DFT results

* Ca5Al3 (I4/mcm): r2SCAN (remark: metallic, and in good metals electrons carry most of the heat) Pugh ratio (K/G) 1.69, longitudinal elastic wave velocity (vl) 5.40 km s⁻¹, speed of sound (transverse waves) 3.11 km s⁻¹, average sound speed v_avg 3.45 km s⁻¹, Debye temperature (ΘD) 326 K, minimum lattice thermal conductivity 0.65 W/mK
* hexagonal Fe₄Ni₃ (P6/mmm): r2SCAN (remark: metallic, and in good metals electrons carry most of the heat) Pugh ratio (K/G) 1.77, longitudinal elastic wave velocity (vl) 6.33 km s⁻¹, speed of sound (transverse waves) 3.60 km s⁻¹, average sound speed v_avg 4.00 km s⁻¹, Debye temperature (ΘD) 526 K, minimum lattice thermal conductivity 1.5 W/mK
* cubic Ga₈BiAs₇ (F4̄3m): r2SCAN Pugh ratio (K/G) 1.54, longitudinal elastic wave velocity (vl) 4.70 km s⁻¹, speed of sound (transverse waves) 2.77 km s⁻¹, average sound speed v_avg 3.07 km s⁻¹, Debye temperature (ΘD) 318 K, minimum lattice thermal conductivity 0.69 W/mK
* monoclinic AgBi₂Se₄ (C2/m): r2SCAN+rVV10 (remark: metallic, and in good metals electrons carry most of the heat) Pugh ratio (K/G) 3.87, longitudinal elastic wave velocity (vl) 2.68 km s⁻¹, speed of sound (transverse waves) 1.18 km s⁻¹, average sound speed v_avg 1.33 km s⁻¹, Debye temperature (ΘD) 131 K, minimum lattice thermal conductivity 0.31 W/mK
* monoclinic Ba₂CaSb₂ (P2₁/c): r2SCAN+rVV10 Pugh ratio (K/G) 2.42, longitudinal elastic wave velocity (vl) 3.14 km s⁻¹, speed of sound (transverse waves) 1.62 km s⁻¹, average sound speed v_avg 1.82 km s⁻¹, Debye temperature (ΘD) 156 K, minimum lattice thermal conductivity 0.30 W/mK
* tetragonal NbPd₄Au₃ (I4/mmm): r2SCAN (remark: metallic, and in good metals electrons carry most of the heat) Pugh ratio (K/G) 3.36, longitudinal elastic wave velocity (vl) 4.15 km s⁻¹, speed of sound (transverse waves) 1.92 km s⁻¹, average sound speed v_avg 2.16 km s⁻¹, Debye temperature (ΘD) 254 K, minimum lattice thermal conductivity 0.70 W/mK
* Sc3Pt2Au3 (P-62m): r2SCAN (remark: metallic, and in good metals electrons carry most of the heat) Pugh ratio (K/G) 2.79, longitudinal elastic wave velocity (vl) 3.89 km s⁻¹, speed of sound (transverse waves) 1.92 km s⁻¹, average sound speed v_avg 2.15 km s⁻¹, Debye temperature (ΘD) 242 K, minimum lattice thermal conductivity 0.61 W/mK
* monoclinic Zr₃Ni₄Al₂ (C2/m): r2SCAN (remark: metallic, and in good metals electrons carry most of the heat) Pugh ratio (K/G) 3.14, longitudinal elastic wave velocity (vl) 5.55 km s⁻¹, speed of sound (transverse waves) 2.62 km s⁻¹, average sound speed v_avg 2.95 km s⁻¹, Debye temperature (ΘD) 352 K, minimum lattice thermal conductivity 0.96 W/mK
* tetragonal Sc₄MnAg₃ (P4/mmm): r2SCAN (remark: metallic, and in good metals electrons carry most of the heat) Pugh ratio (K/G) 2.46, longitudinal elastic wave velocity (vl) 4.58 km s⁻¹, speed of sound (transverse waves) 2.35 km s⁻¹, average sound speed v_avg 2.64 km s⁻¹, Debye temperature (ΘD) 290 K, minimum lattice thermal conductivity 0.71 W/mK
* Rb2PtBrCl3 (Amm2): r2SCAN+rVV10 Pugh ratio (K/G) 1.69, longitudinal elastic wave velocity (vl) 2.58 km s⁻¹, speed of sound (transverse waves) 1.48 km s⁻¹, average sound speed v_avg 1.65 km s⁻¹, Debye temperature (ΘD) 154 K, minimum lattice thermal conductivity 0.30 W/mK
* orthorhombic Ti₅SnN (Immm): r2SCAN (remark: metallic, and in good metals electrons carry most of the heat) Pugh ratio (K/G) 1.64, longitudinal elastic wave velocity (vl) 6.58 km s⁻¹, speed of sound (transverse waves) 3.82 km s⁻¹, average sound speed v_avg 4.24 km s⁻¹, Debye temperature (ΘD) 507 K, minimum lattice thermal conductivity 1.3 W/mK
* monoclinic Sr₂Se₃ (C2/c): r2SCAN+rVV10 Pugh ratio (K/G) 2.02, longitudinal elastic wave velocity (vl) 3.80 km s⁻¹, speed of sound (transverse waves) 2.07 km s⁻¹, average sound speed v_avg 2.31 km s⁻¹, Debye temperature (ΘD) 226 K, minimum lattice thermal conductivity 0.48 W/mK
* monoclinic C₇H₈O (P2₁): r2SCAN+rVV10 Pugh ratio (K/G) 1.83, longitudinal elastic wave velocity (vl) 3.86 km s⁻¹, speed of sound (transverse waves) 2.17 km s⁻¹, average sound speed v_avg 2.42 km s⁻¹, Debye temperature (ΘD) 348 K, minimum lattice thermal conductivity 1.1 W/mK
* orthorhombic NbVW₂S₈ (Pmm2): r2SCAN+rVV10 (remark: metallic, and in good metals electrons carry most of the heat) Pugh ratio (K/G) 1.62, longitudinal elastic wave velocity (vl) 4.21 km s⁻¹, speed of sound (transverse waves) 2.45 km s⁻¹, average sound speed v_avg 2.72 km s⁻¹, Debye temperature (ΘD) 307 K, minimum lattice thermal conductivity 0.73 W/mK
* tetragonal Zr₂MnZn (P4/mmm): r2SCAN (remark: metallic, and in good metals electrons carry most of the heat) Pugh ratio (K/G) 2.27, longitudinal elastic wave velocity (vl) 4.67 km s⁻¹, speed of sound (transverse waves) 2.46 km s⁻¹, average sound speed v_avg 2.75 km s⁻¹, Debye temperature (ΘD) 309 K, minimum lattice thermal conductivity 0.76 W/mK
* orthorhombic Sr₂BiZnO₅ (Cmc2₁): r2SCAN (remark: metallic, and in good metals electrons carry most of the heat) Pugh ratio (K/G) 2.11, longitudinal elastic wave velocity (vl) 4.92 km s⁻¹, speed of sound (transverse waves) 2.65 km s⁻¹, average sound speed v_avg 2.96 km s⁻¹, Debye temperature (ΘD) 362 K, minimum lattice thermal conductivity 0.96 W/mK
* orthorhombic Y₄FeGe₈ (Pmm2): r2SCAN (remark: metallic, and in good metals electrons carry most of the heat) Pugh ratio (K/G) 1.64, longitudinal elastic wave velocity (vl) 4.83 km s⁻¹, speed of sound (transverse waves) 2.80 km s⁻¹, average sound speed v_avg 3.11 km s⁻¹, Debye temperature (ΘD) 338 K, minimum lattice thermal conductivity 0.77 W/mK
* monoclinic BaSrInWO₆ (C2/c): r2SCAN+U Pugh ratio (K/G) 2.37, longitudinal elastic wave velocity (vl) 5.76 km s⁻¹, speed of sound (transverse waves) 3.00 km s⁻¹, average sound speed v_avg 3.35 km s⁻¹, Debye temperature (ΘD) 416 K, minimum lattice thermal conductivity 1.1 W/mK
* tetragonal AgGaGeTe₄ (I4̄): r2SCAN+rVV10 Pugh ratio (K/G) 1.85, longitudinal elastic wave velocity (vl) 3.16 km s⁻¹, speed of sound (transverse waves) 1.77 km s⁻¹, average sound speed v_avg 1.97 km s⁻¹, Debye temperature (ΘD) 187 K, minimum lattice thermal conductivity 0.38 W/mK
* cubic Zr₃Al₂N (P4₁32): r2SCAN (remark: metallic, and in good metals electrons carry most of the heat) Pugh ratio (K/G) 1.62, longitudinal elastic wave velocity (vl) 6.93 km s⁻¹, speed of sound (transverse waves) 4.04 km s⁻¹, average sound speed v_avg 4.48 km s⁻¹, Debye temperature (ΘD) 521 K, minimum lattice thermal conductivity 1.3 W/mK
* Y3Rh2IrZn3 (P-62m): r2SCAN (remark: metallic, and in good metals electrons carry most of the heat) Pugh ratio (K/G) 2.94, longitudinal elastic wave velocity (vl) 4.38 km s⁻¹, speed of sound (transverse waves) 2.12 km s⁻¹, average sound speed v_avg 2.38 km s⁻¹, Debye temperature (ΘD) 267 K, minimum lattice thermal conductivity 0.68 W/mK
* rhombohedral SrNi₂Ge (R3̄m): r2SCAN (remark: metallic, and in good metals electrons carry most of the heat) Pugh ratio (K/G) 2.24, longitudinal elastic wave velocity (vl) 4.61 km s⁻¹, speed of sound (transverse waves) 2.44 km s⁻¹, average sound speed v_avg 2.73 km s⁻¹, Debye temperature (ΘD) 304 K, minimum lattice thermal conductivity 0.74 W/mK
* orthorhombic GdPdAl (Pnma): r2SCAN (remark: metallic, and in good metals electrons carry most of the heat) Pugh ratio (K/G) 3.01, longitudinal elastic wave velocity (vl) 4.24 km s⁻¹, speed of sound (transverse waves) 2.03 km s⁻¹, average sound speed v_avg 2.29 km s⁻¹, Debye temperature (ΘD) 250 K, minimum lattice thermal conductivity 0.62 W/mK
* monoclinic Sc₄AsPTe₂ (P2/m): r2SCAN (remark: metallic, and in good metals electrons carry most of the heat) Pugh ratio (K/G) 1.49, longitudinal elastic wave velocity (vl) 5.53 km s⁻¹, speed of sound (transverse waves) 3.29 km s⁻¹, average sound speed v_avg 3.64 km s⁻¹, Debye temperature (ΘD) 384 K, minimum lattice thermal conductivity 0.85 W/mK